Relaxed structures from a DFT study of an ordered monolayer of the phosphonic acid C12H24F3O3P (R-PO(OH)2 → RPO3H* + ½ H2, R = 12,12,12-trifluorododecyl) on bare Ag(111)

They can include metastable forms, forms that only their symmetry keeps from distorting, and reference structures, such as a clean host or a free molecule. Many lattices were held, and may come from another functional. Learned potentials proposed many of the starting structures, and made any amorphous part.

A slab (12 Ag, 12 C, 3 F, 23 H, 3 O and 1 P atoms), relaxed in rev-vdW-DF2 with the first 6 atoms held:
54
Lattice="-4.3238 2.4964 0 0 -4.9927 0 0 0 42" pbc="T T F"
Ag 0 -3.328 1
Ag -1.441 -0.832 1
Ag -2.882 1.664 1
Ag -2.883 -1.664 3.354
Ag 0 -1.664 3.354
Ag -1.441 0.832 3.354
Ag -1.449 -2.494 5.733
Ag -2.876 0.01 5.724
Ag -0.014 -0.018 5.749
Ag -0.052 -3.3 8.005
Ag -1.436 -0.816 8.131
Ag -2.887 1.657 8.089
O -3.207 -0.732 9.941
O -2.375 -3.114 10.429
H -1.176 -4.253 10.787
P -3.27 -1.958 10.86
O -0.47 0.021 10.9
H -3.971 0.403 12.42
C -2.871 -1.457 12.55
H -1.851 -1.042 12.508
C -3.858 -0.437 13.129
H -0.534 -3.398 13.219
H -2.833 -2.371 13.17
H -2.428 0.584 14.391
H -0.272 -0.597 14.458
C -3.411 0.084 14.496
C -0.081 -1.448 15.14
H -3.238 -0.77 15.179
H -1.058 -1.956 15.263
H -2.957 -2.907 16.37
H -0.789 -4.096 16.485
C -3.933 1.577 16.495
C -0.596 0.04 17.159
H -3.74 0.724 17.174
H -1.572 -0.469 17.285
H -3.464 -1.428 18.388
C -0.114 -4.438 18.515
H -1.299 -2.624 18.544
C -1.098 -3.493 19.201
H -4.237 2.189 19.181
H -2.071 0.985 19.325
H -3.969 0.021 20.447
C -0.608 -3.009 20.565
H -1.775 -1.184 20.698
H -0.391 -3.885 21.204
H -2.583 -2.621 21.346
C -1.608 -2.105 21.285
C -1.129 -1.748 22.694
H -0.193 -1.171 22.664
F -2.397 0.265 22.849
H -0.932 -2.658 23.281
C -2.111 -0.932 23.478
F -3.316 -1.574 23.646
F -1.659 -0.614 24.72

A slab (12 Ag, 12 C, 3 F, 23 H, 3 O and 1 P atoms), relaxed in rev-vdW-DF2 with the first 6 atoms held:
54
Lattice="-4.3238 2.4964 0 0 -4.9927 0 0 0 42" pbc="T T F"
Ag 0 -3.328 1
Ag -1.441 -0.832 1
Ag -2.882 1.664 1
Ag -2.883 -1.664 3.354
Ag 0 -1.664 3.354
Ag -1.441 0.832 3.354
Ag -0.002 -4.991 5.734
Ag -1.434 -2.493 5.739
Ag -2.882 0.001 5.732
Ag -0.003 -3.316 8.073
Ag -1.422 -0.819 8.067
Ag -2.89 1.655 8.058
O -1.634 -0.754 10.302
O -4.214 -1.069 10.352
O -2.653 -3.083 10.488
H -1.701 -3.398 10.574
P -2.839 -1.497 10.847
C -2.792 -1.478 12.656
H -4.004 1.722 12.731
H -1.788 -1.852 12.925
H -2.841 -0.426 12.989
H -0.524 -4.316 13.271
C -3.874 -2.342 13.317
H -2.525 -3.187 14.772
C -3.52 -2.696 14.763
H -0.351 -2.024 14.804
H -3.403 -1.772 15.362
C -0.204 -1.127 15.438
H -1.193 -0.631 15.492
H -3.102 0.436 16.765
C -4.094 0.925 16.834
H -0.918 -3.405 16.852
C -0.752 -2.529 17.508
H -3.945 1.814 17.478
H -1.739 -2.036 17.606
H -3.624 -1.012 18.78
C -0.283 -3.007 18.882
H -1.447 0.159 18.922
H -0.104 -2.13 19.535
C -1.265 -3.954 19.569
H -2.246 -3.449 19.672
H -4.143 -2.445 20.846
C -0.788 -4.414 20.945
H -1.952 -1.248 21.078
H -0.587 -3.529 21.576
C -1.791 -0.324 21.663
H -2.766 0.189 21.717
H -0.382 -1.251 23.054
C -1.319 -0.676 23.076
F -2.582 -2.694 23.227
H -1.129 0.235 23.662
C -2.306 -1.492 23.853
F -3.515 -0.853 24.004
F -1.867 -1.803 25.102

A slab (12 Ag, 12 C, 3 F, 23 H, 3 O and 1 P atoms), relaxed in rev-vdW-DF2 with the first 6 atoms held:
54
Lattice="-4.3238 2.4964 0 0 -4.9927 0 0 0 42" pbc="T T F"
Ag 0 -3.328 1
Ag -1.441 -0.832 1
Ag -2.882 1.664 1
Ag -2.883 -1.664 3.354
Ag 0 -1.664 3.354
Ag -1.441 0.832 3.354
Ag -4.319 -2.491 5.741
Ag -1.445 -2.5 5.735
Ag -2.885 0.001 5.734
Ag -2.869 -3.313 8.074
Ag -4.321 -0.836 8.074
Ag -1.461 -0.829 8.052
O -0.187 -3.101 10.348
O -2.948 1.472 10.313
O -1.152 -0.742 10.479
H -0.948 0.24 10.568
P -4.198 0.8 10.847
H -2.012 -1.82 12.713
C -4.177 0.827 12.656
H -4.001 1.883 12.929
H -3.293 0.259 12.996
H -1.183 -3.281 13.251
C -1.148 -2.176 13.304
H -3.443 -1.788 14.79
C -1.285 -1.7 14.751
H -1.211 -0.594 14.767
C -2.593 -2.114 15.421
H -0.427 -2.065 15.351
H -2.658 -3.219 15.468
H -0.599 -4.103 16.844
C -2.761 -1.526 16.822
H -2.69 -0.422 16.761
C -4.078 -1.905 17.495
H -1.915 -1.846 17.462
H -4.143 1.985 17.585
H -4.196 -0.168 18.779
C -4.255 -1.271 18.874
H -2.095 1.136 18.919
H -3.404 -1.561 19.523
C -1.241 -4.145 19.563
H -1.297 -0.255 19.661
H -1.365 -2.405 20.849
C -1.395 -3.508 20.943
H -3.558 1.395 21.081
H -0.526 -3.782 21.569
H -2.723 -0.036 21.708
C -2.677 1.066 21.662
C -2.742 -3.352 23.079
H -2.771 -2.252 23.063
F -0.796 -0.935 23.236
H -1.856 -3.646 23.66
C -3.941 1.192 23.856
F -3.997 -0.176 23.999
F -3.985 1.717 25.109

A slab (12 Ag, 12 C, 3 F, 23 H, 3 O and 1 P atoms), relaxed in rev-vdW-DF2 with the first 6 atoms held:
54
Lattice="-4.3238 2.4964 0 0 -4.9927 0 0 0 42" pbc="T T F"
Ag 0 -3.328 1
Ag -1.441 -0.832 1
Ag -2.882 1.664 1
Ag -2.883 -1.664 3.354
Ag 0 -1.664 3.354
Ag -1.441 0.832 3.354
Ag -1.434 -2.48 5.744
Ag -2.89 -0.012 5.726
Ag -0.013 0.007 5.736
Ag -2.923 -3.29 7.997
Ag -0.036 -3.337 8.093
Ag -1.462 -0.839 8.134
O -2.292 0.805 9.965
O -3.941 -1.114 10.423
H -0.013 -0.228 10.786
O -0.285 -1.198 10.896
P -3.395 0.239 10.865
H -1.71 -2.986 12.46
H -1.912 -0.552 12.518
C -2.78 0.128 12.56
C -2.389 -3.51 13.157
H -3.29 -2.873 13.247
H -3.559 -0.366 13.169
H -0.803 -4.26 14.422
C -1.726 -3.657 14.528
H -0.739 -1.728 14.522
C -1.387 -2.325 15.193
H -2.389 0.752 15.197
H -2.313 -1.731 15.32
H -4.097 -0.59 16.417
C -0.699 -2.491 16.548
H -4.026 1.927 16.566
H -1.348 -3.091 17.217
C -0.354 -1.17 17.23
H -1.279 -0.573 17.362
H -3.068 0.552 18.453
H -2.996 -1.928 18.647
C -3.996 1.143 18.585
H -0.324 -1.963 19.242
C -3.661 -2.536 19.29
H -0.265 -4.439 19.412
H -2.072 -3.314 20.543
C -3.014 -2.742 20.658
H -2.013 -0.824 20.817
H -3.675 1.622 21.283
C -2.731 -1.434 21.395
H -3.663 -0.847 21.46
H -1.222 -2.213 22.772
C -2.188 -1.688 22.803
F -1.059 0.404 22.993
H -2.882 -2.317 23.38
C -1.973 -0.438 23.6
F -3.127 0.295 23.751
F -1.498 -0.685 24.85

A slab (28 Ag, 24 C, 6 F, 46 H, 6 O and 2 P atoms), relaxed in rev-vdW-DF2 with the first 14 atoms held:
112
Lattice="-10.089 -2.4964 0 0 -4.9927 0 0 0 42" pbc="T T F"
Ag -7.206 -5.825 1
Ag -4.324 -5.825 1
Ag -8.648 -3.328 1
Ag -5.765 -3.328 1
Ag -2.882 -3.328 1
Ag 0 -3.328 1
Ag -1.441 -0.832 1
Ag -8.648 -6.657 3.354
Ag -7.206 -4.161 3.354
Ag -4.324 -4.161 3.354
Ag -1.441 -4.161 3.354
Ag -5.765 -1.664 3.354
Ag -2.883 -1.664 3.354
Ag 0 -1.664 3.354
Ag -8.667 -5.008 5.746
Ag -2.924 -5.002 5.698
Ag -0.029 -4.997 5.718
Ag -7.235 -2.513 5.723
Ag -4.357 -2.51 5.734
Ag -1.469 -2.509 5.701
Ag -5.791 -5.02 5.752
Ag -2.95 -3.369 8.034
Ag -8.693 -3.332 8.049
Ag -1.468 -0.803 7.986
Ag -4.378 -5.862 8.124
Ag -7.226 -5.838 8.095
Ag -5.794 -3.356 8.09
Ag -0.012 -3.31 8.078
O -1.445 -3.023 9.902
O -2.897 -0.904 9.986
O -8.948 -2.957 10.334
O -7.133 -6.098 10.445
H -6.805 -4.488 10.779
O -6.5 -3.522 10.807
P -2.092 -1.941 10.794
P -7.669 -2.427 10.997
H -0.178 -0.883 11.13
H -3.622 -3.594 11.414
O -0.981 -1.213 11.665
H -4.776 -1.356 11.893
C -3.15 -2.776 11.99
H -9.038 -5.379 12.464
H -2.479 -3.253 12.727
C -4.226 -1.922 12.667
C -7.957 -2.253 12.771
H -10.072 -6.748 12.865
C -9.102 -6.278 13.104
H -4.957 -2.618 13.116
H -8.144 -3.256 13.196
H -7.01 -1.888 13.202
H -3.031 -5.224 13.331
H -5.494 -4.702 13.649
C -3.737 -0.967 13.756
H -0.222 -1.615 14.264
C -4.917 -5.248 14.423
H -3.165 -1.528 14.519
C -9.066 -5.859 14.574
H -5.608 -6.014 14.828
H -8.11 -5.337 14.777
H -1.091 -3.016 14.893
C -0.138 -2.455 14.979
H -9.06 -6.761 15.219
H -3.88 -3.494 15.172
H -6.369 -3.121 15.446
C -4.547 -4.29 15.555
H -1.229 -5.155 16.099
C -5.778 -3.662 16.213
H -3.961 -4.833 16.321
C -10.077 -4.408 16.399
H -9.116 -3.858 16.475
H -6.439 -4.47 16.584
H -2.084 -1.544 16.8
C -1.125 -0.987 16.831
H -4.806 -1.893 17.005
H -9.998 -5.251 17.114
H -7.295 -6.562 17.275
C -5.456 -2.714 17.368
H -2.157 -3.647 17.979
C -6.704 -2.126 18.029
H -4.861 -3.255 18.129
C -0.913 -0.413 18.23
H -10.041 -7.352 18.257
H -7.358 -2.952 18.372
H -2.995 -5.035 18.689
C -2.035 -4.48 18.699
H -5.751 -5.364 18.874
H -0.801 -1.243 18.952
C -6.389 -6.204 19.214
H -8.237 -5.07 19.169
C -7.643 -5.655 19.896
H -3.004 -2.128 19.954
H -5.784 -1.766 19.955
C -1.791 -3.922 20.101
H -0.839 -3.36 20.117
H -8.282 -6.494 20.223
H -3.882 -3.567 20.508
C -2.925 -3.025 20.595
H -1.657 -4.761 20.808
H -6.721 -3.889 20.802
F -9.376 -3.583 21.04
C -7.299 -4.779 21.104
H -6.682 -5.334 21.83
F -4.07 -5.631 21.886
C -8.508 -4.289 21.853
C -2.715 -2.605 22.052
H -1.8 -2.001 22.166
F -9.246 -5.313 22.387
F -5.049 -2.478 22.577
C -3.856 -1.799 22.605
H -2.607 -3.49 22.7
F -8.179 -3.455 22.879
F -3.648 -1.416 23.896

A slab (28 Ag, 24 C, 6 F, 46 H, 6 O and 2 P atoms), relaxed in rev-vdW-DF2 with the first 14 atoms held:
112
Lattice="-10.089 -2.4964 0 0 -4.9927 0 0 0 42" pbc="T T F"
Ag -7.206 -5.825 1
Ag -4.324 -5.825 1
Ag -8.648 -3.328 1
Ag -5.765 -3.328 1
Ag -2.882 -3.328 1
Ag 0 -3.328 1
Ag -1.441 -0.832 1
Ag -8.648 -6.657 3.354
Ag -7.206 -4.161 3.354
Ag -4.324 -4.161 3.354
Ag -1.441 -4.161 3.354
Ag -5.765 -1.664 3.354
Ag -2.883 -1.664 3.354
Ag 0 -1.664 3.354
Ag -8.679 -5.005 5.718
Ag -5.796 -4.997 5.726
Ag -2.898 -4.996 5.702
Ag -7.236 -2.519 5.743
Ag -4.358 -2.506 5.711
Ag -1.481 -2.509 5.732
Ag -0.029 -0.025 5.738
Ag -7.245 -5.805 8.033
Ag -4.381 -5.794 7.988
Ag -2.891 -3.355 8.054
Ag -8.698 -3.347 8.091
Ag -5.8 -3.308 8.121
Ag -0.049 -3.346 8.066
Ag -1.448 -0.853 8.106
O -2.985 -0.937 9.899
O -4.223 -3.179 10.026
O -7.23 -6.277 10.263
O -9.024 -3.153 10.48
H -9.337 -4.758 10.827
P -3.741 -1.939 10.801
O -9.639 -5.726 10.873
P -8.467 -6.823 10.997
H -5.836 -6.224 10.982
O -4.968 -1.233 11.516
H -1.78 -2.852 11.807
H -1.762 -5.354 12.213
C -2.667 -2.324 12.2
H -7.015 -5.035 12.574
H -7.155 -2.706 12.719
C -7.988 -1.98 12.73
H -3.209 -3.02 12.866
C -2.264 -1.033 12.933
C -7.517 -5.646 13.346
H -3.179 -5.498 13.264
H -8.812 -2.438 13.299
H -8.391 -5.061 13.686
H -0.42 -1.761 13.802
H -0.594 -4.223 14.091
H -5.706 -1.501 14.135
C -1.348 -1.256 14.137
H -5.455 -4.012 14.206
C -6.535 -5.858 14.497
C -0.996 -4.935 14.838
H -1.826 -1.947 14.858
C -5.958 -4.551 15.035
H -1.925 -4.465 15.217
H -7.025 -6.416 15.317
H -6.78 -3.89 15.374
H -9.181 -3.116 15.621
H -9.223 -5.605 15.837
H -4.14 -5.408 15.832
H -3.876 -2.906 15.93
C -10.087 -2.59 15.987
C -4.968 -4.76 16.179
C -9.671 -6.252 16.616
C -4.398 -3.458 16.737
H -0.428 -0.752 16.766
H -5.466 -5.318 16.996
H -0.484 -3.218 16.968
H -5.231 -2.801 17.057
H -7.805 -1.994 17.435
H -7.74 -4.469 17.569
H -2.609 -4.327 17.594
H -2.343 -1.819 17.709
C -8.686 -6.406 17.776
C -3.445 -3.674 17.911
C -8.212 -5.077 18.365
C -2.891 -2.377 18.495
H -9.15 -7.013 18.577
H -9.089 -4.494 18.707
H -3.974 -4.232 18.709
H -3.733 -1.725 18.796
H -6.349 -5.821 19.181
H -6.247 -3.327 19.402
H -1.094 -3.196 19.392
C -7.236 -5.255 19.528
H -0.96 -0.692 19.643
C -1.979 -2.607 19.699
C -6.782 -3.936 20.154
H -7.706 -5.882 20.306
H -2.511 -3.224 20.445
C -1.527 -1.308 20.365
H -7.663 -3.35 20.465
H -2.415 -0.719 20.654
H -4.968 -4.727 21.075
F -4.731 -2.091 21.207
H -9.855 -4.646 21.341
C -5.878 -4.179 21.365
F -9.561 -7.012 21.484
C -0.673 -1.582 21.603
H -6.393 -4.793 22.121
C -5.428 -2.928 22.058
H -1.231 -2.184 22.336
C -0.222 -0.34 22.311
F -6.472 -2.193 22.553
F -1.273 -4.571 22.753
F -4.592 -3.186 23.105
F -9.531 -3.103 23.395

A slab (28 Ag, 24 C, 6 F, 46 H, 6 O and 2 P atoms), relaxed in rev-vdW-DF2 with the first 14 atoms held:
112
Lattice="-10.089 -2.4964 0 0 -4.9927 0 0 0 42" pbc="T T F"
Ag -7.206 -5.825 1
Ag -4.324 -5.825 1
Ag -8.648 -3.328 1
Ag -5.765 -3.328 1
Ag -2.882 -3.328 1
Ag 0 -3.328 1
Ag -1.441 -0.832 1
Ag -8.648 -6.657 3.354
Ag -7.206 -4.161 3.354
Ag -4.324 -4.161 3.354
Ag -1.441 -4.161 3.354
Ag -5.765 -1.664 3.354
Ag -2.883 -1.664 3.354
Ag 0 -1.664 3.354
Ag -8.678 -5.018 5.717
Ag -2.911 -5.006 5.7
Ag -4.363 -2.512 5.723
Ag -1.466 -2.514 5.712
Ag -0.019 -0.025 5.716
Ag -5.803 -4.978 5.755
Ag -7.224 -2.491 5.757
Ag -4.37 -5.801 8.013
Ag -2.906 -3.351 8.026
Ag -8.709 -3.331 8.025
Ag -7.249 -5.836 8.11
Ag -0.086 -3.402 8.057
Ag -1.489 -0.888 8.065
Ag -5.81 -3.305 8.162
O -8.093 -4.493 9.938
O -3.761 -0.953 10.226
O -9.927 -6.252 10.405
O -5.633 -2.747 10.436
O -3.144 -3.38 10.53
H -3.46 -4.345 10.569
H -10.073 -2.854 10.82
P -9.234 -4.964 10.857
P -4.265 -2.256 10.871
O -0.261 -1.325 10.95
H -7.733 -5.929 12.396
H -2.586 -5.544 12.411
H -7.342 -3.394 12.396
C -8.545 -5.189 12.513
C -4.177 -1.996 12.662
H -5.015 -1.313 12.899
H -2.03 -2.113 12.981
C -8.017 -3.885 13.122
C -2.843 -1.375 13.1
H -9.32 -5.647 13.155
H -4.382 -2.953 13.177
H -8.866 -3.196 13.288
H -1.543 -4.175 14.079
H -6.349 -4.683 14.245
C -7.278 -4.112 14.443
H -6.426 -2.125 14.46
C -2.865 -0.825 14.526
H -3.765 -5.182 14.655
H -0.715 -0.603 14.726
C -1.627 -4.977 14.84
H -7.887 -4.751 15.112
C -6.931 -2.811 15.164
H -2.965 -1.647 15.262
H -7.869 -2.299 15.456
H -0.449 -2.62 15.748
H -5.105 -3.5 16.092
C -1.655 -4.351 16.233
H -9.615 -6.481 16.39
H -5.25 -5.987 16.394
H -2.598 -3.781 16.354
C -6.049 -3.003 16.396
C -0.473 -3.423 16.511
H -1.685 -5.15 17
H -6.54 -3.698 17.103
C -5.718 -1.694 17.111
H -6.658 -6.2 17.438
H -9.387 -3.555 17.484
C -0.518 -2.804 17.906
H -3.881 -2.411 17.998
H -1.465 -2.241 18.024
H -8.481 -4.941 18.105
C -9.429 -4.38 18.222
H -3.857 -4.92 18.279
C -4.798 -1.877 18.316
H -0.555 -3.615 18.661
C -4.407 -5.558 18.996
H -5.288 -2.538 19.056
H -5.322 -4.999 19.267
H -8.241 -2.068 19.367
C -9.508 -3.813 19.638
H -0.353 -0.732 19.746
H -7.382 -3.524 19.909
C -8.314 -2.946 20.035
H -2.655 -1.361 19.989
C -3.566 -5.78 20.251
H -2.529 -3.873 20.29
H -9.594 -4.651 20.354
C -3.162 -4.486 20.957
H -4.13 -1.42 20.956
F -6.942 -5.63 21.207
H -4.063 -3.889 21.18
C -8.439 -2.484 21.489
H -9.308 -6.812 21.62
C -7.236 -6.727 21.992
F -6.104 -2.508 22.005
H -1.529 -0.425 22.064
H -8.576 -3.346 22.163
F -1.088 -2.8 22.22
C -2.414 -4.791 22.256
H -3.056 -5.354 22.951
C -1.936 -3.578 22.996
F -7.411 -6.257 23.259
F -2.959 -2.758 23.385
F -1.232 -3.897 24.118

A slab (28 Ag, 24 C, 6 F, 46 H, 6 O and 2 P atoms), relaxed in rev-vdW-DF2 with the first 14 atoms held:
112
Lattice="-10.089 -2.4964 0 0 -4.9927 0 0 0 42" pbc="T T F"
Ag -7.206 -5.825 1
Ag -4.324 -5.825 1
Ag -8.648 -3.328 1
Ag -5.765 -3.328 1
Ag -2.882 -3.328 1
Ag 0 -3.328 1
Ag -1.441 -0.832 1
Ag -8.648 -6.657 3.354
Ag -7.206 -4.161 3.354
Ag -4.324 -4.161 3.354
Ag -1.441 -4.161 3.354
Ag -5.765 -1.664 3.354
Ag -2.883 -1.664 3.354
Ag 0 -1.664 3.354
Ag -8.678 -5.007 5.72
Ag -5.797 -4.998 5.73
Ag -2.899 -5 5.703
Ag -7.237 -2.52 5.745
Ag -4.359 -2.507 5.712
Ag -1.48 -2.51 5.731
Ag -0.03 -0.027 5.738
Ag -7.248 -5.809 8.041
Ag -4.38 -5.796 7.993
Ag -2.889 -3.359 8.049
Ag -8.701 -3.35 8.092
Ag -5.803 -3.309 8.12
Ag -0.051 -3.35 8.063
Ag -1.451 -0.857 8.11
O -2.979 -0.943 9.913
O -4.243 -3.173 10.008
O -7.225 -6.27 10.281
O -9.013 -3.16 10.461
H -9.325 -4.775 10.846
P -3.742 -1.951 10.801
O -9.629 -5.74 10.919
P -8.456 -6.839 11.005
H -5.828 -6.219 11
O -4.958 -1.239 11.531
H -1.799 -2.924 11.781
C -2.674 -2.388 12.188
H -1.735 -0.442 12.257
H -6.984 -5.117 12.646
H -7.149 -2.795 12.689
C -7.973 -2.058 12.73
H -3.23 -3.093 12.833
C -2.245 -1.129 12.958
H -3.146 -5.589 13.314
H -8.8 -2.529 13.285
C -7.483 -5.756 13.395
H -8.349 -5.18 13.771
H -0.405 -1.914 13.78
H -5.671 -1.659 14.126
C -1.323 -1.412 14.144
H -0.549 -4.386 14.174
H -5.404 -4.176 14.3
C -6.491 -6.026 14.525
H -1.804 -2.126 14.841
C -0.947 -5.125 14.895
C -5.898 -4.749 15.111
H -6.977 -6.616 15.325
H -1.865 -4.663 15.309
H -6.711 -4.098 15.492
H -9.126 -3.354 15.617
H -4.078 -5.657 15.845
H -9.149 -5.854 15.92
H -3.783 -3.167 16.036
C -10.02 -2.837 16.019
C -4.894 -5.015 16.23
C -9.585 -6.524 16.686
C -4.303 -3.742 16.829
H -0.354 -1.025 16.781
H -5.385 -5.601 17.032
H -0.387 -3.498 17.072
H -5.124 -3.086 17.182
H -7.708 -2.301 17.449
H -7.618 -4.786 17.638
H -2.515 -4.662 17.636
C -8.578 -6.717 17.82
H -2.219 -2.161 17.815
C -3.339 -4.007 17.983
C -8.089 -5.403 18.428
C -2.761 -2.733 18.595
H -9.032 -2.349 18.615
H -8.959 -4.818 18.786
H -3.865 -4.581 18.772
H -3.592 -2.082 18.926
H -6.232 -6.186 19.227
H -6.072 -3.7 19.448
H -0.958 -3.593 19.434
C -7.105 -5.603 19.581
C -1.832 -3.006 19.775
H -0.809 -1.094 19.751
C -6.624 -4.29 20.202
H -7.581 -6.22 20.364
H -7.493 -3.683 20.503
H -2.357 -3.641 20.512
C -1.355 -1.732 20.47
H -2.23 -1.152 20.811
H -4.827 -5.105 21.138
H -9.652 -5.11 21.348
F -4.571 -2.463 21.266
C -5.733 -4.545 21.419
F -9.354 -2.486 21.585
C -0.458 -2.056 21.665
C -5.272 -3.299 22.115
H -6.262 -5.149 22.172
C -10.065 -3.342 22.408
H -0.99 -2.689 22.393
F -6.309 -2.557 22.614
F -1 -5.098 22.937
F -4.435 -3.566 23.159
F -9.231 -3.662 23.437

A slab (28 Ag, 24 C, 6 F, 46 H, 6 O and 2 P atoms), relaxed in rev-vdW-DF2 with the first 14 atoms held:
112
Lattice="-10.089 -2.4964 0 0 -4.9927 0 0 0 42" pbc="T T F"
Ag -7.206 -5.825 1
Ag -4.324 -5.825 1
Ag -8.648 -3.328 1
Ag -5.765 -3.328 1
Ag -2.882 -3.328 1
Ag 0 -3.328 1
Ag -1.441 -0.832 1
Ag -8.648 -6.657 3.354
Ag -7.206 -4.161 3.354
Ag -4.324 -4.161 3.354
Ag -1.441 -4.161 3.354
Ag -5.765 -1.664 3.354
Ag -2.883 -1.664 3.354
Ag 0 -1.664 3.354
Ag -8.663 -5.008 5.747
Ag -2.92 -5.002 5.699
Ag -0.026 -4.998 5.72
Ag -7.233 -2.513 5.725
Ag -4.353 -2.51 5.733
Ag -1.466 -2.508 5.702
Ag -5.789 -5.021 5.751
Ag -2.943 -3.367 8.037
Ag -1.464 -0.802 7.989
Ag -4.373 -5.863 8.121
Ag -7.221 -5.839 8.098
Ag -5.787 -3.358 8.089
Ag -8.687 -3.334 8.052
Ag -0.007 -3.311 8.075
O -1.419 -3.042 9.908
O -2.872 -0.924 9.979
O -8.927 -2.968 10.339
O -7.114 -6.106 10.447
H -6.781 -4.494 10.782
O -6.476 -3.528 10.809
P -2.065 -1.956 10.794
P -7.648 -2.435 11
H -0.154 -0.891 11.131
H -3.602 -3.603 11.417
O -0.959 -1.222 11.665
H -4.74 -1.351 11.892
C -3.127 -2.786 11.99
H -9.006 -5.386 12.469
H -2.457 -3.262 12.728
C -4.195 -1.922 12.666
C -7.931 -2.263 12.775
H -10.043 -6.747 12.884
C -9.069 -6.281 13.114
H -4.933 -2.61 13.116
H -8.125 -3.266 13.197
H -6.98 -1.906 13.205
H -2.987 -5.233 13.329
H -5.447 -4.697 13.65
C -3.697 -0.971 13.755
H -0.172 -1.609 14.271
C -4.872 -5.247 14.423
H -3.127 -1.537 14.516
C -9.018 -5.854 14.582
H -5.566 -6.01 14.828
H -8.058 -5.334 14.772
H -1.039 -3.003 14.919
C -0.084 -2.444 14.992
H -9.009 -6.752 15.231
H -3.83 -3.496 15.172
H -6.321 -3.125 15.453
C -4.497 -4.291 15.555
H -1.158 -5.132 16.11
C -5.725 -3.664 16.217
H -3.909 -4.836 16.318
C -10.007 -4.387 16.406
H -9.046 -3.839 16.469
H -6.384 -4.473 16.592
H -2.011 -1.518 16.819
C -1.051 -0.964 16.844
H -4.754 -1.891 17.002
H -9.923 -5.227 17.125
H -7.241 -6.566 17.287
C -5.399 -2.714 17.369
H -2.066 -3.615 17.995
C -6.644 -2.13 18.038
H -4.797 -3.253 18.127
C -0.831 -0.388 18.241
H -9.957 -7.329 18.263
H -7.294 -2.959 18.383
H -2.913 -5.002 18.695
C -1.95 -4.452 18.711
H -5.693 -5.367 18.88
H -0.718 -1.217 18.964
C -6.325 -6.21 19.222
H -8.178 -5.082 19.196
C -7.577 -5.669 19.916
H -2.905 -2.096 19.96
H -5.714 -1.773 19.957
C -1.711 -3.901 20.116
H -0.753 -3.348 20.141
H -8.21 -6.512 20.242
H -3.802 -3.527 20.502
C -2.841 -2.994 20.601
H -1.59 -4.743 20.822
H -6.658 -3.903 20.825
C -7.227 -4.799 21.126
F -9.311 -3.615 21.087
H -6.602 -5.355 21.842
F -3.999 -5.603 21.864
C -8.433 -4.321 21.888
C -2.645 -2.575 22.06
H -1.728 -1.976 22.184
F -9.16 -5.352 22.421
F -4.982 -2.442 22.572
C -3.789 -1.762 22.599
H -2.55 -3.46 22.711
F -8.1 -3.492 22.917
F -3.588 -1.363 23.886

A slab (16 Ag, 12 C, 3 F, 23 H, 3 O and 1 P atoms), relaxed in rev-vdW-DF2 with the first 8 atoms held:
58
Lattice="-5.7651 0 0 0 -4.9927 0 0 0 42" pbc="T T F"
Ag -2.882 -3.328 1
Ag 0 -3.328 1
Ag -4.324 -0.832 1
Ag -1.441 -0.832 1
Ag -4.324 -4.161 3.354
Ag -1.441 -4.161 3.354
Ag -2.883 -1.664 3.354
Ag 0 -1.664 3.354
Ag -2.888 -4.984 5.729
Ag -0.005 -4.991 5.745
Ag -4.325 -2.468 5.724
Ag -1.444 -2.482 5.696
Ag -5.754 -3.313 8.039
Ag -2.892 -3.35 8
Ag -4.352 -0.801 8.125
Ag -1.424 -0.809 8.068
O -2.048 -2.301 9.887
O -3.876 -0.556 10.468
P -3.081 -1.789 10.915
H -3.896 -3.912 10.968
O -4.11 -2.964 11.248
H -0.825 -3.072 12.129
H -1.485 -0.576 12.144
C -2.168 -1.4 12.423
C -1.366 -2.591 12.964
H -2.873 -1.002 13.175
H -2.06 -3.343 13.383
H -5.429 -1.423 13.583
H -4.788 -3.846 13.712
C -0.347 -2.174 14.025
C -5.295 -3.349 14.562
H -0.864 -1.665 14.864
H -0.212 -4.103 15.001
H -3.584 -2.17 15.17
H -2.897 -4.591 15.298
C -4.258 -2.934 15.605
C -3.421 -4.096 16.141
H -4.77 -2.433 16.452
H -4.091 -4.865 16.573
H -1.731 -2.893 16.757
H -0.992 -0.294 16.925
C -2.4 -3.661 17.191
C -1.557 -4.809 17.75
H -2.929 -3.159 18.024
H -2.222 -0.6 18.158
H -5.67 -3.581 18.416
H -4.959 -1.012 18.622
C -0.581 -4.352 18.835
C -5.513 -0.497 19.428
H -1.143 -3.854 19.649
H -0.415 -1.245 19.889
H -3.81 -4.257 20.016
F -3.027 -1.827 20.244
C -4.526 -4.961 20.472
C -3.719 -1.041 21.148
H -5.053 -4.413 21.269
F -4.492 -1.9 21.881
F -2.78 -0.525 21.996

A slab (16 Ag, 12 C, 3 F, 23 H, 3 O and 1 P atoms), relaxed in rev-vdW-DF2 with the first 8 atoms held:
58
Lattice="-5.7651 0 0 0 -4.9927 0 0 0 42" pbc="T T F"
Ag -2.882 -3.328 1
Ag 0 -3.328 1
Ag -4.324 -0.832 1
Ag -1.441 -0.832 1
Ag -4.324 -4.161 3.354
Ag -1.441 -4.161 3.354
Ag -2.883 -1.664 3.354
Ag 0 -1.664 3.354
Ag -2.876 -4.982 5.715
Ag -0.002 -4.969 5.723
Ag -4.33 -2.482 5.727
Ag -1.451 -2.485 5.731
Ag -2.918 -3.294 8.035
Ag -1.423 -0.827 8.04
Ag -0.004 -3.312 8.082
Ag -4.321 -0.811 8.052
O -3.108 -3.93 10.194
O -1.21 -0.709 10.367
O -0.662 -3.272 10.662
H -0.959 -2.301 10.676
P -1.817 -4.383 10.865
C -2.15 -4.537 12.636
H -2.929 -0.327 12.689
H -2.634 -3.598 12.961
H -0.314 -0.642 13.038
H -5.369 -3.249 13.07
C -0.955 -4.883 13.535
C -0.115 -3.674 13.954
H -0.79 -2.883 14.336
H -1.345 -0.378 14.449
H -4.171 -4.802 14.658
H -3.54 -2.341 14.682
C -4.86 -4.024 15.036
C -4.052 -2.828 15.537
H -5.388 -4.484 15.896
H -4.741 -2.064 15.948
H -2.321 -3.958 16.176
H -1.719 -1.506 16.305
C -3.019 -3.209 16.598
C -2.224 -2.025 17.143
H -3.535 -3.719 17.437
H -2.921 -1.284 17.581
H -0.478 -3.153 17.744
H -5.633 -0.725 17.924
C -1.184 -2.425 18.19
C -0.405 -1.235 18.749
H -1.686 -2.952 19.023
H -1.116 -0.493 19.158
H -4.443 -2.352 19.433
H -3.856 -4.9 19.607
C -5.175 -1.631 19.84
C -4.435 -0.415 20.399
H -5.712 -2.14 20.658
H -5.146 -4.674 20.814
F -2.538 -1.693 21.107
C -3.466 -0.754 21.503
F -2.753 -4.649 21.904
F -4.085 -1.262 22.605
